r²SCAN ΔSCF on r²SCAN+rVV10 geometries gives a Si atom (in H5O3Si2; bonded to 3 H and Si) of the adsorbed product of the step O-SiH2(SiH3)* + O3 → O-SiH(SiH3)(OOOH)* (earlier: Si3H8 binds at O-H and loses SiH3 as SiH4) on hydroxylated α-cristobalite SiO2(101) (single silanols, 4.9 OH/nm²) (coverage 0.61 per nm²) (remark: not checked against measurements; the product may have lower forms) a Si 2p3/2 binding energy shift relative to Si bonded to 3 H and Si in gas-phase Si3H8 of -0.46 eV, a ΔBE_initial-state(Si 2p3/2) vs. Si bonded to 3 H and Si in Si3H8(g) of 0.12 eV and a final-state contribution to the Si 2p3/2 core-level shift relative to Si bonded to 3 H and Si in gas-phase Si3H8 of -0.58 eV.